Simulation summary

Task: estimate the HSE06 result for the B-F pair (B<sub>Si</sub>–F<sub>O</sub>) in Si<sub>2</sub>N<sub>2</sub>O (disilicon dinitride oxide) [Cmc2<sub>1</sub>, #36] (charge -1, spin 1/2, about C1 symmetry, nucleus: N with 3 Si at 1.69 to 1.91 Å, 1.91 Å from the atom with the most spin) (remark: this charge is never the stable one).
Answer: ¹⁴N principal hyperfine coupling constant (smallest in magnitude) 73.9 MHz, ¹⁴N principal hyperfine coupling constant (middle by magnitude) 74.4 MHz, principal ¹⁴N hyperfine coupling constant of largest magnitude 87.5 MHz and core spin-polarisation contribution to the ¹⁴N Fermi contact term -2.96 MHz

Q: What does HSE06 give for Cd on Ga's site next to Mg on Ga's site in wurtzite GaN [P63mc] (charge -1, spin 1/2, about Cs symmetry, nucleus: N with 3 Ga at 1.90 to 1.93 Å and 1 Cd at 2.15 Å, 3.49 Å from the atom with the most spin, mean of 2 alike)?
A: The ¹⁴N principal hyperfine coupling constant (smallest in magnitude) is -0.47 MHz, the ¹⁴N principal hyperfine coupling constant (middle by magnitude) is -0.51 MHz, the principal ¹⁴N hyperfine coupling constant of largest magnitude is 9.24 MHz and the core spin-polarisation contribution to the ¹⁴N Fermi contact term is -3.24 MHz.

Q: What does HSE06 give for F on O's site next to N on O's site in hexagonal La2O3 [P-3m1] (charge -1, spin 1/2, on the O site with 6 La at a mean 2.73 Å and the O site with 4 La at a mean 2.39 Å, about Cs symmetry, nucleus: N with 4 La at 2.30 to 2.40 Å, part of the defect, 4.63 Å from the atom with the most spin) (remark: this charge is never the stable one; the defect's images may have set the spin's place)?
A: The ¹⁴N principal hyperfine coupling constant (smallest in magnitude) is -1.05 MHz, the ¹⁴N principal hyperfine coupling constant (middle by magnitude) is -1.09 MHz, the principal ¹⁴N hyperfine coupling constant of largest magnitude is 4.14 MHz and the core spin-polarisation contribution to the ¹⁴N Fermi contact term is -1.51 MHz.

Q: What does HSE06 give for the Sc-vacancy pair (Sc<sub>Al</sub>–V<sub>N</sub>) in wurtzite aluminum nitride (charge +2, spin 1/2, about Cs symmetry, nucleus: N with 4 Al at 1.82 to 1.91 Å, 4.71 Å from the atom with the most spin, mean of 2 alike)?
A: The ¹⁴N principal hyperfine coupling constant (smallest in magnitude) is 2.57 MHz, the ¹⁴N principal hyperfine coupling constant (middle by magnitude) is 2.60 MHz, the principal ¹⁴N hyperfine coupling constant of largest magnitude is 6.49 MHz and the core spin-polarisation contribution to the ¹⁴N Fermi contact term is -1.14 MHz.

Q: What does HSE06 give for C on B's site next to a vacancy of N in BN [F-43m] (charge +1, spin 1/2, about C3v symmetry, nucleus: N with 4 B at 1.52 to 1.57 Å, 4.09 Å from the atom with the most spin, mean of 3 alike)?
A: The ¹⁴N principal hyperfine coupling constant (smallest in magnitude) is 2.60 MHz, the ¹⁴N principal hyperfine coupling constant (middle by magnitude) is 2.64 MHz, the principal ¹⁴N hyperfine coupling constant of largest magnitude is 5.41 MHz and the core spin-polarisation contribution to the ¹⁴N Fermi contact term is -0.68 MHz.